Computed values

Crystal, System, Method, Remark, Energy required to break up into separate 2- and 2-atom clusters on the surface [eV]
Ir_4 on α-cristobalite SiO2(101) with 4.9 Cl/nm², "lowest-energy structure found, unreacted with the surface", HSE06+D3(BJ)//r2SCAN+rVV10, "the same calculation in r2SCAN+rVV10 missed its lab check; includes a change of depth between the clusters; a much lower form may have been missed; rests on an intact structure that is metastable against reacting with the surface; the flat form may be barely stable, or a saddle; the heaped form may be barely stable, or a saddle", 3.43